Calculated properties

With HSE12, we obtain for NbMo2N3 [P6322] (remark: doubtful: it includes the strain energy of another functional's geometry) a ΔH_mix relative to MoN (P63/mmc) and NbN (P63/mmc) of -8.464 meV/atom.
With GGA-PBEsol, we obtain for monoclinic Be1 Cu3 Se2 Te2 [C2] an electronic density of states near the Fermi level (within about 0.4 eV) of 0.568 states/eV per atom and a ΔH_mix relative to Be₂SeTe (I-42d) and Cu₂SeTe (I-42d) of 15.61 meV/atom.
With HSE, we obtain for a neutral indium vacancy defect (next to 4 Te) in triclinic Ag1 I1 In2 Te3 [P1] (28-atom supercell, referenced to the pure elements) (remark: doubtful: it includes the strain energy of another functional's geometry) an energy of formation of 3.43 eV.
With GGA-PBEsol, we obtain for orthorhombic Ag1 Mg1 Pd1 Zn1 [Pmmm] an electronic density of states near the Fermi level (within about 0.4 eV) of 0.348 states/eV per atom.
With HSE, we obtain for the (100) tetragonal Ag1 Al1 Mg2 Se4 surface [I-42m] (11.9-Å-thick slab) an ionization energy of 6.52 eV.
With GGA-PBEsol, we obtain for monoclinic Bi5 La6 Sb1 [C2/m] a lowest Γ-point phonon frequency excluding acoustic modes (imaginary reported as negative) of 53.21 cm^-1.
With DFT-LDA, we obtain for substitutional antimony on the sulfur site (next to 1 Pt and 2 Zr) in monoclinic Pt2 S2 Se4 Zr1 [Cm] (Sb doping level: 25%) a theoretical HOMO-LUMO gap of 0.000 eV.
Calculations on substitutional silver on the cobalt site (next to 4 Mn and 8 Ni) in tetragonal Co2 Fe1 Mn1 Ni4 [P4/mmm] (1/8 substitution) with r²SCAN yield a near-EF spin polarization of -50.22 % and a maximum site-projected spin moment of 3.594 μ_B.
With HSE, we obtain for substitutional aluminum on the cobalt site in tetragonal Co2 Pd1 Sc3 [P4/mmm] (1/8 substitution) (remark: doubtful) a total magnetization of the cell of 3.42 μ_B.
Calculations on tetragonal As1 P3 Si4 Ta2 V2 [I4mm] with PBEsol+DMFT yield a theoretical band gap of 0.00 eV.
Calculations on the (110) tetragonal Ag5 Zr3 surface [P4/mmm] (9.4-Å-thick slab) with HISS yield a WF of 4.19 eV.
Calculations on neutral antisite indium on the nickel sublattice (next to 8 In and 3 Ni) in trigonal Ag1 In9 Ni5 [P31m] (30-atom simulation cell) with WC yield an electronic density of states near the Fermi level (within about 0.4 eV) of 0.292 states/eV per atom.
Calculations on substitutional aluminum on the zinc site in cubic Ca1 Mg1 Y1 Zn1 [F-43m] (1/8 substitution) with r²SCAN yield a substitution energy of -0.34 eV.
Calculations on substitutional zinc on the chromium site in A15 Cr₃Ge (1/24 substitution) with DFT-LDA yield an electronic density of states near the Fermi level (within about 0.4 eV) of 0.805 states/eV per atom.
With GGA-PBEsol, we obtain for monoclinic F3 In1 Tl1 [C2/m] an E_form of -2.04 eV/atom.
With r²SCAN, we obtain for a neutral In-on-Tl antisite in K2TlInO4 [P2/m] (32-atom cell, from the pure elements) an energy of formation of -2.55 eV.